rSCAN gives a 2D slab of ordered MoS1.5Se0.5 (remark: doubtful) an IP of 6.3 eV.
hybrid DFT (HSE06) predicts that a 2D slab of HfS2 has an IP of 6.8 eV.
rev-vdW-DF2 predicts that a 2D slab of ordered Mo0.75W0.25Se2 has an IP of 5.3 eV.
DFT (PBE) predicts that a sheet of BiTeCl (+0.8% uniaxial strain along a shortest lattice vector) (remark: doubtful) has an IP of 5.8 eV.
DFT (LDA) gives a 2D slab of Ge2PBr (strained -1% along both in-plane axes) an IP of 5.6 eV.
DFT (r2SCAN) gives a 2D slab of ordered SnSe0.5Te0.5 (strained +2% along both in-plane axes) an IP of 4.6 eV.
hybrid DFT (HSE06) predicts that a 2D slab of InSbSTe2 (remark: doubtful) has an IP of 5.9 eV.
DFT (PBE) predicts that a 2D slab of MoW3S2Se6 (strained -1% along both in-plane axes) (remark: doubtful) has an IP of 5.4 eV.
DFT (r2SCAN) gives a 2D slab of ZnO an IP of 4.2 eV.
DFT (PBE) predicts that a 2D slab of W3S5Se (uniaxially strained by +2.25% along a shortest lattice vector, transverse dimensions unchanged) (remark: doubtful) has an IP of 5.4 eV.
revPBE+D3(BJ) predicts that a 2D slab of Sb2Se3 has an IP of 5.0 eV.
DFT (PBEsol) predicts that a 2D slab of GaTe (strained -1% along both in-plane axes) has an IP of 4.9 eV.
HSE06@PBE predicts that a 2D slab of MoSTe (remark: doubtful) has an IP of 6.1 eV.
PBE+D3(BJ) predicts that a sheet of Bi2InSbTe6 (+1.5% biaxial strain in its plane) (remark: doubtful) has an IP of 5.3 eV.
DFT (PBEsol) gives a sheet of MgSn5O6 (remark: doubtful) an IP of 5.0 eV.
PBE+D3 predicts that a 2D slab of AlBSb2 has an IP of 4.8 eV.
DFT (r2SCAN) gives a 2D slab of ordered In0.5Ga0.5S (strained -1.5% along both in-plane axes) (remark: doubtful) an IP of 6.9 eV.
DFT (PBE) gives a 2D slab of VSeTe (uniaxial Δa/a_0 = +1%, with a the shortest lattice vector) an IP of 5.3 eV.
DFT (LDA) gives a 2D slab of GeSe (uniaxially strained by +6% along a shortest lattice vector, transverse dimensions unchanged) an IP of 4.8 eV.
revTPSS gives a 2D slab of MoO3 (strained +1.2% along both in-plane axes) an IP of 8.6 eV.
DFT (PBEsol) gives a 2D slab of In4TeSeS2 (uniaxially strained in-plane by -2%, normal to a shortest lattice vector) (remark: doubtful) an IP of 5.9 eV.
DFT (PBEsol) predicts that a 2D slab of ordered W0.5Mo0.5O3 (remark: doubtful) has an IP of 8.0 eV.
DFT (r2SCAN) gives a 2D slab of SnO (strained -1.2% along both in-plane axes) an IP of 5.9 eV.
DFT (PBEsol) gives a 2D slab of YSb3Te6 (remark: doubtful) an IP of 5.3 eV.
hybrid DFT (HSE06) predicts that a 2D slab of InGaSSe has an IP of 6.5 eV.
DFT (PBE) gives a 2D slab of AuAlSe2 (remark: doubtful) an IP of 5.2 eV.
hybrid DFT (HSE06) gives a 2D slab of MoTe2 an IP of 5.2 eV.
DFT (r2SCAN) gives a 2D slab of BiInSe3 (uniaxially strained in-plane by +3.6%, normal to a shortest lattice vector) an IP of 6.1 eV.
DFT (PBE) predicts that a 2D slab of BeSiCS (remark: doubtful) has an IP of 4.9 eV.
PBE0 gives a 2D slab of Ga6Te3Se2S (uniaxial Δa/a_0 = +3%, with a the shortest lattice vector) (remark: doubtful) an IP of 6.4 eV.
WC gives a 2D slab of CdSeMoO6 an IP of 8.3 eV.
RPBE gives a sheet of SnTe (+1.5% uniaxial strain in its plane, at right angles to a shortest lattice vector) (remark: doubtful: the k-points may have missed a band edge, or a crossing of bands) an IP of 3.8 eV.